First-principles data

Experimentally, unstrained CaF2 (fluorite, Fm-3m) has a thermal conductivity of 9.7 W/(m K) (300 K). Within DFT (r2SCAN), cubic CaF2 (biaxially strained by +1% in the (110) plane) is found to have a frequency of the lowest Γ-point optical mode (negative values denote imaginary frequencies) of 245.2 cm^-1, a Tr(κL)/3 at 300 K of 9.555 W/(m K) and a directionally averaged lattice thermal conductivity at 300 K without isotope scattering of 9.604 W/(m K). MoTiAl2 (P4/mmm) was studied in SevenNet-l3i5 (machine-learned potential), where its frequency of the lowest Γ-point optical mode (negative values denote imaginary frequencies) equals 155.8 cm^-1. Within DFT (r2SCAN), NaClF6 (R-3) is found to have a frequency of the lowest Γ-point optical mode (negative values denote imaginary frequencies) of -62.58 cm^-1, an average ε∞ of 2.620, an orientationally averaged refractive index in the long-wavelength limit of 1.619 and a Δn (ne − no) of 0.054. Within HSE06+D3(BJ), ZnAsS3 (C2/m) is found to have a frequency of the lowest Γ-point optical mode (negative values denote imaginary frequencies) of 52.88 cm^-1. Within hybrid DFT (HSE06), the La-Lu-Ga compound LaLu2Ga2 (I4/mmm) is found to have a frequency of the lowest Γ-point optical mode (negative values denote imaginary frequencies) of 62.44 cm^-1. the Ag-Zn compound Ag2Zn (Fmmm) was studied in DFT (PBEsol), where its frequency of the lowest Γ-point optical mode (negative values denote imaginary frequencies) equals 104.0 cm^-1. Ge3C (P3m1) was studied in DFT (LDA), where its frequency of the lowest Γ-point optical mode (negative values denote imaginary frequencies) equals 63.35 cm^-1. Within PET-OMat-S (machine-learned potential), Mg3Sc2Ru (P4/mmm) is found to have a frequency of the lowest Γ-point optical mode (negative values denote imaginary frequencies) of 97.26 cm^-1. Within BEEF-vdW, strontium iodide (SrI2) (R-3m) is found to have a frequency of the lowest Γ-point optical mode (negative values denote imaginary frequencies) of 63.17 cm^-1. Within DFT (PBEsol), GaAl3As3Sb (Cm) (biaxially strained by -1% in the (100) plane) is found to have a frequency of the lowest Γ-point optical mode (negative values denote imaginary frequencies) of 52.16 cm^-1. the Hf-Fe-Ni compound Hf3Fe2Ni (P4/mmm) was studied in MACE-MPA-0 (machine-learned potential), where its frequency of the lowest Γ-point optical mode (negative values denote imaginary frequencies) equals 57.43 cm^-1. Within hybrid DFT (HSE06), manganese phosphide (MnP) (Cmcm) is found to have a frequency of the lowest Γ-point optical mode (negative values denote imaginary frequencies) of -218.2 cm^-1.